Computed values

| Compound | System | Theory | Remark | Reaction energy of the ligand uptake step [eV] |
|---|---|---|---|---|
| β-ZrF₄(100) surface | reaction ZrI3* + F* + SiI4(g) → ZrI4* + SiFI3(g) at a top Zr atom (originally bonded to 6 F), 1.54 nm² cell | r²SCAN+rVV10 | not checked against measurements | 0.53 |
| β-PbF2(111) | reaction Pb* + F* + CH3OH(g) → Pb(OCH3)* + HF(g) at a top Pb atom (originally bonded to 7 F), 1.35 nm² cell | HSE06-D3(BJ)//r²SCAN+rVV10 | not checked against measurements | 0.85 |
| pristine amorphous Al₂O₃ surface | reaction AlCl3* + PMe3(g) → AlCl3(PMe3)* at a top Al atom (originally bonded to 3 O), 1.11 nm² cell | rev-vdW-DF2//r²SCAN+rVV10 | not checked against measurements; a state may be metastable; one patch of a glass that a learned potential made | -0.90 |
| amorphous-state AlF₃ | reaction AlH* + F* + H2(g) → AlH2* + HF(g) at a top Al atom (originally bonded to 5 F), 1.39 nm² cell | r²SCAN+rVV10 | not checked against measurements; a state may be metastable; one site of one small amorphous model | 2.29 |
| bare monoclinic HfO2(-111) | reaction Hf(OCH3)3* + CH3OH(g) → Hf(OCH3)4* + H* (on O) at a top Hf atom (originally bonded to 6 O), 1.31 nm² cell | HSE06-D3(BJ)//r²SCAN+rVV10 | not checked against measurements; a state may be metastable | -0.84 |
| GaN(0001), with three F for every four top Ga atoms | reaction Ga* + F* + Al(CH3)3(g) → Ga(CH3)* + AlF(CH3)2(g) at a top Ga atom (originally bonded to 3 N and 3 F), 1.40 nm² cell | RPBE//r²SCAN+rVV10 | not checked against measurements; the polar slab has an unscreened field | -1.20 |
| ZnF₂ (110) | reaction Zn(acac)* + F* + Hacac(g) → Zn(acac)2* + HF(g) at a top Zn atom (originally bonded to 5 F), 1.65 nm² cell | r²SCAN+rVV10 | not checked against measurements; a state may be metastable; crowded by its periodic images | 0.39 |
| MgCl₂ (101̄4) | reaction Mg* + Cl* + HBr(g) → MgBr* + HCl(g) at a top Mg atom (originally bonded to 5 Cl), 1.56 nm² cell | RPBE//r²SCAN+rVV10 | not checked against measurements | 0.05 |
| HfF₄ (100) | reaction Hf(CH3COO)2* + F* + CH3COOH(g) → Hf(CH3COO)3* + HF(g) at a top Hf atom (originally bonded to 6 F), 1.52 nm² cell | ωB97M-V//r²SCAN+rVV10 | not checked against measurements | -0.49 |
| fivefold-coordinated site on GaF₃(011̄2) | reaction Ga* + NH3(g) → Ga(NH3)* at a top Ga atom (originally bonded to 5 F), 2.01 nm² cell | r²SCAN+rVV10 | not checked against measurements | -2.54 |
| fluorinated (101̄0) facet of wurtzite-phase ZnO carrying 11.9 F per square nanometre | reaction Zn* + F* + CF3COOH(g) → Zn(CF3COO)* + HF(g) at a top Zn atom (originally bonded to 4 F and 1 O), 1.34 nm² cell | rev-vdW-DF2//r²SCAN+rVV10 | not checked against measurements; the surface is metastable, as it has a lower form | -0.12 |
| Cu(111) with an adatom | reaction Cu* + HCOOH(g) → Cu(HCOO)* + 0.5 H2(g) at the added Cu atom (originally bonded to 3 Cu), 1.37 nm² cell | r²SCAN+rVV10 | not checked against measurements | -1.22 |
| ScF3(100) at its fivefold site | reaction ScCl* + F* + HCl(g) → ScCl2* + HF(g) at a top Sc atom (originally bonded to 5 F), 1.62 nm² cell | rev-vdW-DF2//r²SCAN+rVV10 | not checked against measurements; a state may be metastable | 0.43 |
| amorphous-state ZrF₄ | reaction Zr(CH3)* + F* + CH4(g) → Zr(CH3)2* + HF(g) at a top Zr atom (originally bonded to 6 F), 1.39 nm² cell | ωB97M-V//r²SCAN+rVV10 | not checked against measurements; one site of one small amorphous model | 2.35 |
| fluorinated β-Ga₂O₃ (010) surface with an F coverage of 11.6 nm⁻² | reaction GaI2* + F* + HI(g) → GaI3* + HF(g) at a top Ga atom (originally bonded to 3 F and 2 O), 1.37 nm² cell | HSE06-D3(BJ)//r²SCAN+rVV10 | not checked against measurements; a state may be metastable; the surface is metastable, as it has a lower form | -0.41 |
| a-HfO₂ with 6.7 F/nm² | reaction Hf* + F* + HCOOH(g) → Hf(HCOO)* + HF(g) at a top Hf atom (originally bonded to 5 F and 1 O), 1.19 nm² cell | RPBE//r²SCAN+rVV10 | not checked against measurements; one patch of a glass that a learned potential made; the surface is metastable, as it has a lower form | 0.22 |
| InF3(01-12) | reaction In(C2H5)* + F* + C2H6(g) → In(C2H5)2* + HF(g) at a top In atom (originally bonded to 6 F), 1.17 nm² cell | HSE06-D3(BJ)//r²SCAN+rVV10 | not checked against measurements; a state may be metastable | 2.02 |
| clean bixbyite In₂O₃(111) | reaction InCl3(THF)* + THF(g) → InCl3(THF)2* at a top In atom (originally bonded to 5 O), 1.78 nm² cell | rev-vdW-DF2//r²SCAN+rVV10 | not checked against measurements; a state may be metastable | -0.40 |
| NiO(100) at zero adsorbate coverage | reaction Ni(acnac)* + Hacnac(g) → Ni(acnac)2* + H* (on O) (acnac = 4-iminopent-2-en-2-olate) at a top Ni atom (originally bonded to 5 O), 1.38 nm² cell | HSE06-D3(BJ)//r²SCAN+rVV10 | not checked against measurements | -1.59 |
| LaF₃ (0001) | reaction La* + F* + Hdmae(g) → La(dmae)* + HF(g) (dmae = 2-dimethylaminoethoxide) at a top La atom (originally bonded to 9 F), 1.33 nm² cell | ωB97M-V//r²SCAN+rVV10 | not checked against measurements | -0.31 |
| clean hexagonal La₂O₃(0001) surface | reaction La(hfac)2* + Hhfac(g) → La(hfac)3* + H* (on O) at a top La atom (originally bonded to 6 O), 1.20 nm² cell | RPBE//r²SCAN+rVV10 | not checked against measurements; a state may be metastable; crowded by its periodic images | 0.13 |
| MgF₂ (110) | reaction Mg(hfac)* + F* + Hhfac(g) → Mg(hfac)2* + HF(g) at a top Mg atom (originally bonded to 5 F), 1.58 nm² cell | RPBE//r²SCAN+rVV10 | not checked against measurements; a state may be metastable | 1.94 |
| anatase TiO₂(101) fluorinated to 10.3 F per nm² | reaction Ti(acac)* + F* + Hacac(g) → Ti(acac)2* + HF(g) at a top Ti atom (originally bonded to 4 O and 2 F), 1.16 nm² cell | ωB97M-V//r²SCAN+rVV10 | not checked against measurements; crowded by its periodic images | 0.22 |
| YF₃ (010) | reaction Y* + F* + SiCl4(g) → YCl* + SiFCl3(g) at a top Y atom (originally bonded to 8 F), 1.66 nm² cell | rev-vdW-DF2//r²SCAN+rVV10 | not checked against measurements | -0.32 |
| MgO(100) at zero adsorbate coverage | reaction Mg* + CH3COOH(g) → Mg(CH3COO)* + H* (on O) at a top Mg atom (originally bonded to 5 O), 1.41 nm² cell | RPBE//r²SCAN+rVV10 | not checked against measurements | -0.70 |
| CuCl₂ (001) | reaction Cu* + Cl* + CH3OH(g) → Cu(OCH3)* + HCl(g) at a top Cu atom (originally bonded to 4 Cl), 1.67 nm² cell | rev-vdW-DF2//r²SCAN+rVV10 | not checked against measurements; a lower magnetic state may exist; its electronic state is in doubt | 0.25 |
| NiF2(110) | reaction NiCl* + F* + SiCl4(g) → NiCl2* + SiFCl3(g) at a top Ni atom (originally bonded to 5 F), 1.20 nm² cell | HSE06-D3(BJ)//r²SCAN+rVV10 | not checked against measurements; a state may be metastable | -0.51 |
| NiCl₂ (101̄4) | reaction Ni* + en(g) → Ni(en)* (en = ethylenediamine) at a top Ni atom (originally bonded to 5 Cl), 1.44 nm² cell | r²SCAN+rVV10 | not checked against measurements | -2.23 |